At the HSEsol level, a complex of a magnesium-on-aluminum substitution and a silicon-on-aluminum substitution in rhombohedral AlLaO3 (lowest formation energy configuration for each q) (remark: not checked against measurements) shows a double donor level (+2/+1) above Ev of 0.08 eV. According to rev-vdW-DF2, the dissociation step *Ru(C2H5)Cl3 → *RuCl3 + *C2H5 on the (110) facet of RuAl terminated by both Al and Ru (remark: further bonds break past the saddle) has a length of the breaking Ru-C bond in the transition state of 3.02 Å, a modulus of the imaginary harmonic frequency of the transition structure on a rigid slab of 183 1/cm, a net charge on the adsorbate at the saddle point (Bader partitioning) of -1.49 e and a zero-point energy contribution to the forward activation barrier of -0.11 eV. At the r2SCAN+rVV10 level, AcBbA BcCaB-stacked bilayer Ga2Te3 (α-In2Se3 structure) with the tetrahedral sides facing each other (sites labeled bottom to top, uppercase for anions and lowercase for cations) (remark: not checked against measurements; a layer's own planes slip at some shifts, so it may keep its form only by symmetry) shows a vertical separation between the closest atomic planes of neighboring layers of 3.530 Å, an electrostatic potential step Δφ across the slab (vacuum above minus below) of -37.6 mV, an interlayer shear mode frequency in the rigid-layer approximation of 10.6 1/cm, an interlayer breathing mode of rigid layers of 18.4 1/cm, a site-averaged interlayer electrostatic potential difference φ_upper − φ_lower of -39.7 mV and a sheet density of electrons donated by the lower layer to the upper layer of 1.13 ×10¹² cm⁻². At the harmonic transition-state theory on rev-vdW-DF2 level, the reaction Hf(N(CH3)2)4(NH2)* → Hf(N(CH3)2)3(NH2)* + N(CH3)2* on Hf/N-terminated HfN(100) (remark: this method missed its lab check on barriers) shows a log10(k1/s⁻¹), forward step, T = 200 °C of 6.8, a log10(k1/s⁻¹), forward step, T = 300 °C of 8.0, a log10(k1/s⁻¹), forward step, T = 400 °C of 8.8 and a log10(k_rev/s⁻¹) at 300 °C, per site at unit coverages of 1.7.